{"compound": "monoclinic zirconium(IV) oxide", "space_group": "P2_1/c", "system": "F–Mg complex (F_O–Mg_Zr), charge -1, on the O site with 3 Zr at 2.05 to 2.16 Å", "method": "r2SCAN meta-GGA", "remark": "such values missed their lab check", "O 1s BE shift vs. defect-free bulk in the initial-state approximation (single atom 3.2 Å from the defect centre, higher-valued of 2 environments at this distance) [eV]": -0.11, "O 1s binding energy shift relative to defect-free bulk in the initial-state approximation (single atom 3.3 Å from the defect centre) [eV]": -0.08, "O 1s binding energy shift relative to defect-free bulk in the initial-state approximation (single atom 3.5 Å from the defect centre) [eV]": -0.14, "initial-state O 1s core-level shift (CLS) in binding energy vs. pristine bulk, mean over 2 atoms 3.6 Å from the defect centre [eV]": -0.06, "O 1s binding energy shift relative to defect-free bulk in the initial-state approximation (single atom 3.7 Å from the defect centre) [eV]": -0.08}
{"compound": "α-aluminum(III) oxide", "space_group": "R-3c", "system": "F–Zr complex (F_O–Zr_Al), charge -2", "method": "r2SCAN meta-GGA", "remark": "such values missed their lab check", "O 1s binding energy shift relative to defect-free bulk in the initial-state approximation (single atom 2.3 Å from the defect centre) [eV]": -1.21, "O 1s binding energy shift relative to defect-free bulk in the initial-state approximation (single atom 2.5 Å from the defect centre) [eV]": -1.05, "O 1s binding energy shift relative to defect-free bulk in the initial-state approximation (single atom 2.6 Å from the defect centre) [eV]": -1.05, "initial-state ΔEB(O 1s), defective minus perfect crystal, for a single atom 2.7 Å from the defect centre (lower signed value of 2 site types there) [eV]": -1.18, "O 1s BE shift vs. defect-free bulk in the initial-state approximation (single atom 2.7 Å from the defect centre, higher-valued of 2 environments at this distance) [eV]": -1.12, "initial-state O 1s core-level shift (CLS, binding-energy scale) from the perfect lattice for one atom in the shell 3.1 Å from the defect center, ranked 3rd of the shell's 3 site classes by decreasing value [eV]": -1.01}
{"compound": "bixbyite diindium trioxide", "system": "C–Mo complex (C_O–Mo_In), charge +1, on the In site with 6 O at 2.13 to 2.23 Å", "method": "r2SCAN meta-GGA", "remark": "such values missed their lab check", "initial-state O 1s core-level shift (CLS) in binding energy vs. pristine bulk, mean over 2 atoms 3.6 Å from the defect centre [eV]": 0.29, "initial-state O 1s core-level shift (CLS) in binding energy vs. pristine bulk, mean over 2 atoms 3.7 Å from the defect centre [eV]": 0.31, "O 1s binding energy shift relative to defect-free bulk in the initial-state approximation (single atom 3.8 Å from the defect centre) [eV]": 0.19, "O 1s binding energy shift relative to defect-free bulk in the initial-state approximation (single atom 4.8 Å from the defect centre) [eV]": 0.46}
{"compound": "monoclinic hafnium(IV) oxide", "space_group": "P2_1/c", "system": "Al–Ba complex (Al_Hf–Ba_Hf), charge -3", "method": "r2SCAN meta-GGA", "remark": "such values missed their lab check", "O 1s binding energy shift relative to defect-free bulk in the initial-state approximation (single atom 4.5 Å from the defect centre) [eV]": -0.98}
{"compound": "MgO", "space_group": "Fm-3m", "system": "Ga on Mg's site next to Ga on Mg's site, charge 0", "method": "r2SCAN meta-GGA", "remark": "such values missed their lab check", "initial-state O 1s core-level shift (CLS) in binding energy vs. pristine bulk, mean over 2 atoms 1.6 Å from the defect centre [eV]": 0.11, "initial-state O 1s core-level shift (CLS) in binding energy vs. pristine bulk, mean over 2 atoms 2.6 Å from the defect centre [eV]": 0.64, "initial-state O 1s core-level shift (CLS) in binding energy vs. pristine bulk, mean over 2 atoms 2.7 Å from the defect centre [eV]": -0.40, "initial-state O 1s core-level shift (CLS) in binding energy vs. pristine bulk, mean over 2 atoms 3.4 Å from the defect centre [eV]": 0.47, "initial-state O 1s core-level shift (CLS) in binding energy vs. pristine bulk, mean over 2 atoms 3.5 Å from the defect centre [eV]": -0.26}
{"compound": "hexagonal La2O3", "space_group": "P-3m1", "system": "Sc on La's site, charge 0", "method": "r2SCAN meta-GGA", "remark": "such values missed their lab check", "oxygen 1s initial-state chemical shift in binding energy, referenced to the perfect lattice and averaged over the 3 atoms in the lower-valued of 2 distinct sets lying 2.0 Å from the centre of the defect [eV]": 0.17, "O 1s BE shift vs. defect-free bulk in the initial-state approximation (single atom 2.0 Å from the defect centre, higher-valued of 2 environments at this distance) [eV]": 0.32, "initial-state O 1s core-level shift (CLS) in binding energy vs. pristine bulk, mean over 3 atoms 3.2 Å from the defect centre [eV]": -0.16}
{"compound": "alpha-quartz germanium(IV) oxide", "system": "Hf–P complex (Hf_Ge–P_Ge), charge +1", "method": "r2SCAN meta-GGA", "remark": "such values missed their lab check", "O 1s BE shift vs. defect-free bulk in the initial-state approximation (single atom 2.9 Å from the defect centre, higher-valued of 2 environments at this distance) [eV]": 1.47, "O 1s binding energy shift relative to defect-free bulk in the initial-state approximation (single atom 3.2 Å from the defect centre) [eV]": 0.04, "Ge 2p binding energy shift relative to defect-free bulk in the initial-state approximation (single atom 3.4 Å from the defect centre) [eV]": 1.06, "initial-state ΔEB(Ge 2p), defective minus perfect crystal, for a single atom 3.8 Å from the defect centre (lower signed value of 2 site types there) [eV]": 0.37, "Ge 2p BE shift vs. defect-free bulk in the initial-state approximation (single atom 3.8 Å from the defect centre, higher-valued of 2 environments at this distance) [eV]": 0.93, "Ge 2p binding energy shift relative to defect-free bulk in the initial-state approximation (single atom 4.1 Å from the defect centre) [eV]": 0.34}
{"compound": "HfZrO4", "space_group": "Pc", "system": "Al on Hf's site next to F on O's site, polar orthorhombic phase, Hf and Zr in alternate (001) planes, charge -2, on the O site with 2 Hf at 2.04 to 2.13 Å and 1 Zr at 2.17 Å", "method": "r2SCAN meta-GGA", "remark": "such values missed their lab check", "O 1s BE shift vs. defect-free bulk in the initial-state approximation (single atom 2.9 Å from the defect centre, higher-valued of 2 environments at this distance) [eV]": -0.13, "O 1s binding energy shift relative to defect-free bulk in the initial-state approximation (single atom 3.2 Å from the defect centre) [eV]": -0.15, "O 1s binding energy shift relative to defect-free bulk in the initial-state approximation (single atom 3.3 Å from the defect centre) [eV]": -0.16, "O 1s binding energy shift relative to defect-free bulk in the initial-state approximation (single atom 3.5 Å from the defect centre) [eV]": -0.34, "O 1s binding energy shift relative to defect-free bulk in the initial-state approximation (single atom 3.6 Å from the defect centre) [eV]": -0.16, "O 1s binding energy shift relative to defect-free bulk in the initial-state approximation (single atom 3.7 Å from the defect centre) [eV]": 0.04}
{"compound": "ZrSiO4", "space_group": "I41/amd", "system": "Al on Si's site next to a vacancy of O, charge +1", "method": "r2SCAN meta-GGA", "remark": "such values missed their lab check", "O 1s binding energy shift relative to defect-free bulk in the initial-state approximation (single atom 1.7 Å from the defect centre) [eV]": 0.05, "initial-state O 1s core-level shift (CLS) in binding energy vs. pristine bulk, mean over 2 atoms 1.9 Å from the defect centre [eV]": -0.63, "initial-state O 1s core-level shift (CLS) in binding energy vs. pristine bulk, mean over 2 atoms 3.0 Å from the defect centre [eV]": 0.29, "O 1s binding energy shift relative to defect-free bulk in the initial-state approximation (single atom 3.2 Å from the defect centre) [eV]": 0.59, "initial-state O 1s core-level shift (CLS) in binding energy vs. pristine bulk, mean over 2 atoms 3.4 Å from the defect centre [eV]": 0.45, "O 1s binding energy shift relative to defect-free bulk in the initial-state approximation (single atom 3.5 Å from the defect centre) [eV]": 0.51}
{"compound": "monoclinic gallium sesquioxide", "system": "N–Zn complex (N_O–Zn_Ga), charge 0, on the O site with 3 Ga at 1.84 to 1.94 Å and the Ga site with 4 O at 1.84 to 1.87 Å", "method": "r2SCAN meta-GGA", "remark": "such values missed their lab check", "initial-state ΔEB(O 1s), defective minus perfect crystal, for a single atom 3.7 Å from the defect centre (lower signed value of 2 site types there) [eV]": -0.07, "O 1s BE shift vs. defect-free bulk in the initial-state approximation (single atom 3.7 Å from the defect centre, higher-valued of 2 environments at this distance) [eV]": 0.07, "O 1s binding energy shift relative to defect-free bulk in the initial-state approximation (single atom 3.8 Å from the defect centre) [eV]": -0.09, "O 1s binding energy shift relative to defect-free bulk in the initial-state approximation (single atom 4.8 Å from the defect centre) [eV]": 0.24}